First-principles data

ThSiO4, (110) film, about 13 Å thick; HSE; electron affinity 2.22 eV
rhombohedral Fe1 Mn1 P2 Te6 [R3], two-dimensional (2D) nanosheet, thickness of 2 layers; LDA; work function 4.83 eV
trigonal Mg2 S3 Zn1 [P-3m1], (11-20) facet, film thickness 9.1 Å; revPBE; calculated band gap 1.16 eV
orthorhombic Cu1 In1 S1 Se1 [Pmm2], neutral missing In atom, calculated in a cell of 32 atoms; GGA-PBEsol; mean outward shift of the defect site's first shell of neighbours -0.161 Å; largest shift of a host atom 0.290 Å